[DFT (r2SCAN)] V5Al (space group P4/mmm): heat of formation = -0.1 eV/atom
[DFT (PBEsol)] tetragonal In₂YSi₂ (space group I4/mmm) (remark: without LO-TO splitting): top zone-centre optical mode = 425 cm^-1
[N12-SX] cristobalite-type AlPO4 (space group I-4): calculated E_gap = 7.7 eV; vs measured: AlPO4 (phase not stated): optical gap 8.1 eV
[PET-OMat-S (machine-learned potential)] triclinic ordered CuGa₀.₅Al₀.₅Se₁.₅S₀.₅ (space group P1): average volume per atom = 21 Å³/atom
[GAM] MoCo2B2 (space group I4/mmm): average DOS within approximately ±0.2 eV of the Fermi level = 0.731 states/eV per atom
[GLLB-SC] rock-salt MgSe (space group Fm-3m): calculated E_gap = 3.9 eV; vs measured: MgSe (zinc blende, F-43m): band gap 4.05 eV (300 K)
[MACE-MPA-0 (machine-learned potential)] rhombohedral Ti₃Mg₂ (space group R3̄m), -1.6% biaxial strain in the (0001) plane: elastic strain energy = 4.214 meV atom⁻¹, avg. in-plane stress (+ = tension) = -2.330 GPa
[MACE-MPA-0 (machine-learned potential)] tetragonal Si₃CGe₂ (space group I4̄m2) (remark: doubtful: it relaxed to a cell whose proportions differ from the given one's by over 8%): average volume per atom = 17 Å³/atom
[DFT (PBEsol)] tetragonal ordered MgSn₀.₅Ge₀.₅As₂ (space group I4̄): mh* (harmonic average over directions) = 0.134 m0, VRH shear modulus G = 23.04 GPa, Young's modulus E in the Hill approximation = 60.47 GPa, elastic stiffness constant C11 = 76.36 GPa, elastic stiffness constant C12 = 42.31 GPa, elastic stiffness constant C13 = 44.68 GPa
[PET-OMAD-S (machine-learned potential)] trigonal Sc₃In₂AlN₆ (space group P3̄m1): VRH shear modulus G = 105.7 GPa, Young's modulus E in the Hill approximation = 268.8 GPa, elastic stiffness constant C11 = 366.1 GPa, elastic stiffness constant C12 = 128.4 GPa, elastic stiffness constant C13 = 101.2 GPa, elastic stiffness constant C33 = 374.2 GPa
[PET-OMat-S (machine-learned potential)] rhombohedral Sr₃CuAg₂As₃ (space group R32), at 4 GPa: average volume per atom = 23 Å³/atom
[TPSSh] triclinic PdV₂O₆ (space group P1̄), on the lattice of CuV2O6: calculated E_gap = 1.8 eV
[DFT (PBEsol)] K2OsO2BrCl3 (space group Fmm2): heat of formation = -1.3 eV/atom
[N12] trigonal Sb₃GaN₄ (space group P3m1): compression modulus = 104 GPa
[PET-OMat-S (machine-learned potential)] tetragonal Ir₃Ga₂Al (space group P4/mmm): average volume per atom = 14 Å³/atom
[r2SCAN+rVV10] orthorhombic TaRu₅ (space group Cmmm): calculated E_gap = 0.0 eV